bare NiSi(010), in the setting Pnma, whose b is the shortest axis, Cl atom (in Cl4Si2; bonded to Si, and to Si of the surface) of reacted Si2Cl6 (split into Cl4Si2 (on Ni and Si) and 2 × Cl (on Si)), coverage 0.89 per nm² by r²SCAN+rVV10 (remark: the thin slab distorts; the surface is metastable, as it has a lower form; other products may be lower) → internuclear distance of the chlorine-silicon bond 2.27 Å, Cl–Si(surf) bond length 2.35 Å, z − z(top heavy atom of the adsorbate-free surface) 2.1 Å
0.25 ML O(fcc)/Ir(111)-(2×2), Cl atom (bonded to Si, and to Ir of the surface; one of 2 alike) of intact adsorbed SiHCl3, surface coverage 0.98 nm⁻² by r²SCAN+rVV10 (remark: partly dissociated, with a bond stretched by over 18%; at best metastable, as a reacted form is lower) → internuclear distance of the chlorine-silicon bond 2.40 Å, Cl–Ir(surf) bond length 2.40 Å, z − z(top heavy atom of the adsorbate-free surface) 1.2 Å